Calculated properties

r2SCAN predicts that HfTa6P4 (space group P-6m2, hexagonal) (remark: doubtful: the cell is unstable against strain in DFT) has a C11 of -70.31 GPa, a C12 of 605.3 GPa, a C13 of 146.7 GPa, a C33 of 312.5 GPa and a C44 of 98.90 GPa.

MACE-MPA-0 (machine-learned potential) predicts that VFe3 (space group Pm-3m, cubic) has a C11 of 86.55 GPa, a C12 of 103.8 GPa and a C44 of 106.9 GPa.

SevenNet-l3i5 (machine-learned potential) gives VNiCoGa (space group F-43m) a C11 of 125.1 GPa, a C12 of 189.1 GPa and a C44 of 69.90 GPa.

PBEsol gives CaZn2Bi2 (space group P-3m1, trigonal) (remark: doubtful: the cell is unstable against strain in DFT) a C11 of 70.28 GPa, a C12 of 35.16 GPa, a C13 of 26.95 GPa, a C33 of 64.59 GPa and a C44 of -11.64 GPa.

PET-OMAD-S (machine-learned potential) predicts that AuAl (space group P213, cubic) (remark: doubtful: the cell is unstable against strain in DFT) has a C11 of 66.90 GPa, a C12 of 120.8 GPa and a C44 of -5.06 GPa.

MACE-MPA-0 (machine-learned potential) predicts that U2Fe3Sn (space group P63/mmc, hexagonal) has a C11 of 185.2 GPa, a C12 of 145.3 GPa, a C13 of 112.2 GPa, a C33 of 208.8 GPa and a C44 of -4.75 GPa.

MACE-MPA-0 (machine-learned potential) predicts that K3MoS4 (space group I-43m) has a C11 of 27.95 GPa, a C12 of 0.98 GPa and a C44 of -6.65 GPa.

PET-OMAD-S (machine-learned potential) predicts that Na2InH5 (space group P4/mmm, tetragonal) (remark: doubtful: the cell is unstable against strain in DFT) has a C11 of 34.83 GPa, a C12 of 1.02 GPa, a C13 of 7.12 GPa, a C33 of 73.94 GPa and a C44 of -10.56 GPa.